DFT results

compound	symmetry	experiment	functional	r2SCAN E_g w/ SOC [eV]
Cs2RbHfOF5	I4mm	-	r2SCAN+SOC	5.19
Li2BaSnS4	I-42m	band gap 3.07 eV (tetragonal)	r2SCAN+SOC	2.93
Na2NiO3	Fddd	-	r2SCAN+SOC	1.21
KCdZnBr5	C2/c	-	r2SCAN+SOC	3.20